| Crystal | Space group | Case | Functional | Result |
|---|---|---|---|---|
| MnPt2Co3 | C2/m | - | MACE-MPA-0 (machine-learned potential) | shear modulus (Hill average) 94.76 GPa; Young's modulus (Hill average) 244.6 GPa; Poisson's ratio (Hill average) 0.291; longitudinal speed of sound in a polycrystal 4.936 km/s; transverse speed of sound in a polycrystal 2.680 km/s; elastic Debye temperature 378.2 K |
| PtNiCu2Al6 | P3m1 | -0.5% biaxial strain in the (0001) plane | PBEsol | density of states within about 0.2 eV of the Fermi level 0.196 states/eV per atom; energy relative to the unstrained cell 0.709 meV/atom; mean in-plane stress, positive in tension -1.438 GPa |
| rhombohedral Sc3VHf3N8 | R-3m, rhombohedral | - | r2SCAN | density of states within about 0.4 eV of the Fermi level 0.320 states/eV per atom |
| tetragonal Ti2Ta2N3 | I4/mmm, tetragonal | - | PBEsol+DMFT | largest lasting moment of a d shell in the paramagnet 0.093 μB; largest instantaneous moment of a d shell 1.467 μB; mass enhancement of the quasiparticles 1.102 |
| tetragonal Ru2Co11NiZn2 | I4/mmm, tetragonal | -1% biaxial strain in the (001) plane | PBEsol+DMFT | calculated band gap 0.00 eV |
| ZrSnS2Se2 | P3m1 | -2.4% biaxial strain in the (0001) plane | PBEsol | calculated band gap 0.22 eV |
| monoclinic BaGe3Te4 | Pm, monoclinic | -0.75% biaxial strain in the (100) plane | r2SCAN | lattice constant a 4.741 Å; lattice constant b 4.285 Å; lattice constant c 12.85 Å; density 5.529 g/cm³; mean distance to the nearest neighbour 2.816 Å; shortest distance from Ba to its first shell of neighbours 3.402 Å |
| cubic KMnCl3 | - | -2% biaxial strain in the (111) plane | HSE06 | calculated band gap 5.42 eV |
| tetragonal Pd6NiAg | P4/mmm, tetragonal | - | vdW-DF2 | density of states within about 0.2 eV of the Fermi level 1.446 states/eV per atom; spin polarisation near the Fermi level -38.65 %; largest spin moment on one atom 0.733 μB |
| CO2-III | - | - | RPA@r2SCAN | energy relative to the P42/mnm structure 11.12 meV/atom |
| Ti2Ir3CuSi4 | P-4m2 | on the lattice of Zr2Ir3CuSi4 | PET-OMat-S (machine-learned potential) | shear modulus (Hill average) 21.30 GPa; Young's modulus (Hill average) 61.00 GPa; elastic constant C11 162.8 GPa; elastic constant C12 124.8 GPa; elastic constant C13 153.1 GPa; elastic constant C33 214.7 GPa |
| Mg4SSe2Te | C2 | - | PBEsol | mean electron mass 0.20 electron masses |